When InSc4N5 in Immm, no. 71 ((010) plane strained biaxially by +1.6%, remaining dimensions unchanged) is calculated with PBE, the mean distance to the nearest neighbour is 2.267 Å, the shortest distance from In to its first shell of neighbours is 2.279 Å and the longest distance from In to its first shell of neighbours is 2.389 Å.

When YScN2 in P4/mmm, no. 123 (using the ScInN2 cell parameters) is calculated with PBEsol, the mean distance to the nearest neighbour is 2.277 Å and the mean distance from the Y site to its 6 nearest neighbours is 2.286 Å.

We ran PBE+D3(BJ) on ZrHfSe4 in P-3m1, no. 164 ((0001) plane strained biaxially by +2.25%, remaining dimensions unchanged) and found that its mean distance to the nearest neighbour is 2.695 Å, its shortest distance from Zr to its first shell of neighbours is 2.702 Å and its longest distance from Zr to its first shell of neighbours is 2.702 Å.

We ran PBEsol on W2Si in I4/mcm (on the lattice of Ta2Si) and found that its mean distance to the nearest neighbour is 2.598 Å and its mean distance from the W site to its 15 nearest neighbours is 3.006 Å.

When a sheet of GeS (germanium monosulfide) (biaxially strained in plane by +0.5%) is calculated with PBEsol, the mean distance to the nearest neighbour is 2.376 Å, the height between the outermost atoms is 2.421 Å, the shortest distance from S to its first shell of neighbours is 2.376 Å and the longest distance from S to its first shell of neighbours is 2.510 Å.

We ran PBEsol on Ti2NaCAs in P4mm, no. 99 (using the NaTi2CP cell parameters) and found that its mean distance to the nearest neighbour is 2.244 Å and its mean distance from the As site to its 4 nearest neighbours is 2.548 Å.

We ran PBEsol on Cu2Cs2Cl3Br3 in Cm, no. 8 (+1.6% axial strain along [010] at fixed cross-section) and found that its mean distance to the nearest neighbour is 2.601 Å, its shortest distance from Cl to its first shell of neighbours is 2.271 Å and its longest distance from Cl to its first shell of neighbours is 2.515 Å.

When Al6Cu3IrRu4 in Amm2, no. 38 ((001) plane strained biaxially by +1.5%, remaining dimensions unchanged) is calculated with r²SCAN, the mean distance to the nearest neighbour is 2.545 Å, the shortest distance from Al to its first shell of neighbours is 2.453 Å and the longest distance from Al to its first shell of neighbours is 3.228 Å.

When a sheet of BiSbTe3 (biaxially strained in plane by +1.5%) is calculated with LDA, the mean distance to the nearest neighbour is 3.037 Å, the height between the outermost atoms is 7.285 Å, the shortest distance from Bi to its first shell of neighbours is 3.032 Å and the longest distance from Bi to its first shell of neighbours is 3.212 Å.

We ran PBE+D3(BJ) on Sn2Re2S7Se in P3m1 (+2% biaxial strain in the (0001) plane, other dimensions held) and found that its mean distance to the nearest neighbour is 2.528 Å, its shortest distance from Se to its first shell of neighbours is 2.548 Å and its longest distance from Se to its first shell of neighbours is 2.548 Å.

We ran PBE on Pb2SeTe in P4/mmm, no. 123 (+1.5% axial strain along [110] at fixed cross-section) and found that its mean distance to the nearest neighbour is 3.204 Å, its shortest distance from Se to its first shell of neighbours is 3.204 Å and its longest distance from Se to its first shell of neighbours is 3.253 Å.

We ran PBEsol on GeSiN2O in P21, no. 4 ((001) plane strained biaxially by +2.4%, remaining dimensions unchanged) and found that its mean distance to the nearest neighbour is 1.710 Å, its shortest distance from Ge to its first shell of neighbours is 1.778 Å and its longest distance from Ge to its first shell of neighbours is 1.856 Å.